At the GFN1-xTB (tight binding) level, TiWS3Se in P3m1 (+1.5% biaxial (0001) strain at constant perpendicular cell length) shows a density of states within about 0.2 eV of the Fermi level of 0.427 states/eV per atom, an energy relative to the unstrained cell of 4.740 meV/atom and a mean in-plane stress, positive in tension of 2.851 GPa.
At the r2SCAN level, a free-standing 2D crystal of Bi2Sb4Te9 shows an ionization potential of 5.25 eV.
According to MACE-MPA-0 (machine-learned potential), Sr2HfTiO6 in Amm2 (ε_[010] = -3%, uniaxial) has an energy relative to the unstrained cell of 8.764 meV/atom and a uniaxial stress, positive in tension of -7.090 GPa.
According to LDA, TaWTe4 in P-6m2 (+0.75% shear strain between [1-100] and [0001]) has a density of states within about 0.2 eV of the Fermi level of 0.532 states/eV per atom.
At the PBEsol level, MnTa2W2Cr in C2/m shows a density of 15.38 g/cm³, a mean distance to the nearest neighbour of 2.631 Å, a lattice constant a of 8.590 Å, a lattice constant b of 5.146 Å, a lattice constant c of 5.011 Å and a β of the conventional cell of 125.3 °.
According to r2SCAN, TlMnTiF7 in Cmcm has a largest spin moment on one atom of 4.620 μB.
At the PBE level, Ba2ZrVO6 in P4/mmm shows a density of 6.195 g/cm³, a mean distance to the nearest neighbour of 2.177 Å, a lattice constant a of 5.771 Å, a lattice constant c of 4.127 Å and a mean distance from the Zr site to its 6 nearest neighbours of 2.101 Å.
According to LDA, W3MoS8 in Imm2 (uniaxial [100] strain of -4.5%, laterally clamped) has an energy relative to the unstrained cell of 31.65 meV/atom and a uniaxial stress, positive in tension of -14.12 GPa.
According to PBE, La2S2Te in P-3m1 (on the lattice of Nd2S2Te) has a lowest optical phonon at the zone centre (negative if imaginary) of 79.84 cm⁻¹.
According to PBEsol, Cd4SSe2Te in P3m1 has an energy of formation of -0.51 eV per atom.
At the LDA level, CdCl2-type nickelous chloride shows an energy of formation of -0.79 eV per atom. Measurements on NiCl2 (R-3m) find a formation enthalpy of -75.5 kcal/mol (298 K).
According to PBE, Y2LuScO6 in P3m1 (+1.5% biaxial (0001) strain at constant perpendicular cell length) has a mean distance to the nearest neighbour of 2.237 Å, a shortest distance from Y to its first shell of neighbours of 2.180 Å and a longest distance from Y to its first shell of neighbours of 2.628 Å.
According to HSE06@PBE, Ge2SeTe in Cm (strained +1.2% in shear between [100] and [010]) (remark: doubtful: a label or description may not fit the structure that was computed) has a calculated band gap of 0.74 eV.
At the PET-MAD-S 1.6 (machine-learned potential) level, VW2CN2 in Cm ((010)-plane biaxial strain: +3%) shows an energy relative to the unstrained cell of 35.05 meV/atom and a mean in-plane stress, positive in tension of 19.04 GPa.
According to PBE, PbZn3SeSTe2 in Cm has a volume of 28.2 Å³ per atom.
At the PBEsol level, Mg6ZnS7 in R-3m (ε_[0001] = -2%, uniaxial) shows a lattice constant a of 3.664 Å, a lattice constant c of 61.22 Å, a density of 3.049 g/cm³, a mean distance to the nearest neighbour of 2.564 Å, a shortest distance from Zn to its first shell of neighbours of 2.528 Å and a longest distance from Zn to its first shell of neighbours of 2.528 Å.